Computed values

* MnCaB2O5 in P21/c: r2SCAN+U shear modulus of elasticity 45.1 GPa, E 118 GPa, Poisson's ratio ν 0.31, theoretical density 3.34 g/cc, bulk modulus B 102 GPa, universal anisotropy 0.49
* SnInCu4 in F-43m: DFT (r2SCAN) shear modulus of elasticity 41.2 GPa, E 110 GPa, Poisson's ratio ν 0.34, theoretical density 9.02 g/cc, bulk modulus B 113 GPa, universal anisotropy 0.62
* Y2SrSe4 in Pnma: r2SCAN+rVV10 shear modulus of elasticity 29.1 GPa, E 74.4 GPa, Poisson's ratio ν 0.28, theoretical density 5.01 g/cc, bulk modulus B 55.7 GPa, universal anisotropy 0.22; vs experimental value: density = 5 g/cm³ (CaFe2O4 type, X-ray density)
* Al2MgTeO6 in C2/c: DFT (r2SCAN) shear modulus of elasticity 62.1 GPa, E 157 GPa, Poisson's ratio ν 0.26, theoretical density 4.35 g/cc, bulk modulus B 107 GPa, universal anisotropy 0.72
* Sn2Sr6NS in Fm-3m: r2SCAN+rVV10 shear modulus of elasticity 27.3 GPa, E 67.3 GPa, Poisson's ratio ν 0.23, theoretical density 4.26 g/cc, bulk modulus B 42.0 GPa, universal anisotropy 0.10
* Co2Ni2Rh in C2/m: DFT (r2SCAN) shear modulus of elasticity 95.7 GPa, E 252 GPa, Poisson's ratio ν 0.31, theoretical density 9.84 g/cc, bulk modulus B 226 GPa, universal anisotropy 1.3
* ScPO4 in Cmcm: DFT (r2SCAN) shear modulus of elasticity 65.3 GPa, E 161 GPa, Poisson's ratio ν 0.24, theoretical density 3.29 g/cc, bulk modulus B 95.7 GPa, universal anisotropy 0.57; vs experimental value: ScPO4 (pretulite, I41/amd): density = 3.71 g/cm³ (calculated from X-ray cell)
* GaZnNiSr in R3m: DFT (r2SCAN) shear modulus of elasticity 28.0 GPa, E 73.0 GPa, Poisson's ratio ν 0.30, theoretical density 5.57 g/cc, bulk modulus B 59.1 GPa, universal anisotropy 2.7
* YZn3Si in I4mm: DFT (r2SCAN) shear modulus of elasticity 65.9 GPa, E 160 GPa, Poisson's ratio ν 0.22, theoretical density 6.06 g/cc, bulk modulus B 94.0 GPa, universal anisotropy 0.07
* Tb2Ni2Zn in Immm: DFT (r2SCAN) shear modulus of elasticity 33.4 GPa, E 89.5 GPa, Poisson's ratio ν 0.34, theoretical density 9.16 g/cc, bulk modulus B 94.1 GPa, universal anisotropy 0.47
* CuCaSr2Ba in P4/mmm: DFT (r2SCAN) shear modulus of elasticity 9.7 GPa, E 24.6 GPa, Poisson's ratio ν 0.26, theoretical density 3.07 g/cc, bulk modulus B 17.2 GPa, universal anisotropy 0.01
* Ga3IrY4 in Pmm2: DFT (r2SCAN) shear modulus of elasticity 34.4 GPa, E 90.1 GPa, Poisson's ratio ν 0.31, theoretical density 6.77 g/cc, bulk modulus B 78.7 GPa, universal anisotropy 0.78
* Zn2ZrSc3 in P4/mmm: DFT (r2SCAN) shear modulus of elasticity 42.6 GPa, E 108 GPa, Poisson's ratio ν 0.27, theoretical density 4.85 g/cc, bulk modulus B 77.0 GPa, universal anisotropy 1.5
* AuRu2Nb3 in P4/mmm: DFT (r2SCAN) shear modulus of elasticity 73.4 GPa, E 198 GPa, Poisson's ratio ν 0.35, theoretical density 11.4 g/cc, bulk modulus B 216 GPa, universal anisotropy 0.45
* FeRb2F4 in I4/mmm: r2SCAN+U shear modulus of elasticity 18.1 GPa, E 47.7 GPa, Poisson's ratio ν 0.32, theoretical density 4.13 g/cc, bulk modulus B 43.1 GPa, universal anisotropy 1.0
* Nb4ScC4 in I4/m: DFT (r2SCAN) shear modulus of elasticity 158 GPa, E 384 GPa, Poisson's ratio ν 0.22, theoretical density 6.73 g/cc, bulk modulus B 224 GPa, universal anisotropy 0.17
* Ga3Cu4PdCa2 in P-4m2: DFT (r2SCAN) shear modulus of elasticity 17.1 GPa, E 47.9 GPa, Poisson's ratio ν 0.40, theoretical density 6.23 g/cc, bulk modulus B 78.2 GPa, universal anisotropy 2.2
* Al3Mg9Sr in C2/m: DFT (r2SCAN) shear modulus of elasticity 29.1 GPa, E 71.4 GPa, Poisson's ratio ν 0.23, theoretical density 2.19 g/cc, bulk modulus B 43.9 GPa, universal anisotropy 0.12
* ZnPt3Y2Ge4 in P-4m2: DFT (r2SCAN) shear modulus of elasticity 34.9 GPa, E 96.3 GPa, Poisson's ratio ν 0.38, theoretical density 10.1 g/cc, bulk modulus B 130 GPa, universal anisotropy 0.46
* SnZn4Ag3Sr2 in P-4m2: DFT (r2SCAN) shear modulus of elasticity 14.7 GPa, E 40.8 GPa, Poisson's ratio ν 0.38, theoretical density 6.60 g/cc, bulk modulus B 57.1 GPa, universal anisotropy 0.57
* Ag2RhSr6 in P21/c: DFT (r2SCAN) shear modulus of elasticity 8.3 GPa, E 21.8 GPa, Poisson's ratio ν 0.31, theoretical density 4.05 g/cc, bulk modulus B 19.1 GPa, universal anisotropy 0.36
* Cu3BiO4 in Pm-3n: DFT (r2SCAN) shear modulus of elasticity 49.2 GPa, E 135 GPa, Poisson's ratio ν 0.37, theoretical density 8.32 g/cc, bulk modulus B 171 GPa, universal anisotropy 0.42
* Co2Y13 in P-1: DFT (r2SCAN) shear modulus of elasticity 23.1 GPa, E 57.8 GPa, Poisson's ratio ν 0.25, theoretical density 4.61 g/cc, bulk modulus B 38.8 GPa, universal anisotropy 0.36
* AuPd7 in Fm-3m: DFT (r2SCAN) shear modulus of elasticity 53.5 GPa, E 146 GPa, Poisson's ratio ν 0.36, theoretical density 12.8 g/cc, bulk modulus B 179 GPa, universal anisotropy 1.1
* NbPdAuZn in P4mm: DFT (r2SCAN) shear modulus of elasticity 60.7 GPa, E 163 GPa, Poisson's ratio ν 0.34, theoretical density 12.2 g/cc, bulk modulus B 171 GPa, universal anisotropy 0.83
* RbSrCl3 in Pm-3m: r2SCAN+rVV10 shear modulus of elasticity 11.1 GPa, E 28.9 GPa, Poisson's ratio ν 0.30, theoretical density 2.63 g/cc, bulk modulus B 24.3 GPa, universal anisotropy 4.0
* BiZrY in P4/nmm: r2SCAN+rVV10 shear modulus of elasticity 38.5 GPa, E 99.7 GPa, Poisson's ratio ν 0.29, theoretical density 8.16 g/cc, bulk modulus B 80.4 GPa, universal anisotropy 1.2
* SnAl5Sr2Ba3 in P-6m2: DFT (r2SCAN) shear modulus of elasticity 20.1 GPa, E 50.5 GPa, Poisson's ratio ν 0.26, theoretical density 4.07 g/cc, bulk modulus B 34.4 GPa, universal anisotropy 0.01
* Ca2Sr3Ba2 in C2/m: DFT (r2SCAN) shear modulus of elasticity 7.3 GPa, E 18.2 GPa, Poisson's ratio ν 0.25, theoretical density 2.66 g/cc, bulk modulus B 11.9 GPa, universal anisotropy 2.8
* ZrRu5Al4 in P4/mmm: DFT (r2SCAN) shear modulus of elasticity 97.8 GPa, E 254 GPa, Poisson's ratio ν 0.30, theoretical density 8.29 g/cc, bulk modulus B 210 GPa, universal anisotropy 0.03
* CsFeBP2O9H in P21/c: r2SCAN+U shear modulus of elasticity 29.6 GPa, E 72.9 GPa, Poisson's ratio ν 0.23, theoretical density 3.46 g/cc, bulk modulus B 35.8 GPa, universal anisotropy 2.4
* CrCu3Se4 in P-43m: DFT (r2SCAN) shear modulus of elasticity 18.4 GPa, E 47.3 GPa, Poisson's ratio ν 0.29, theoretical density 5.29 g/cc, bulk modulus B 37.1 GPa, universal anisotropy 0.13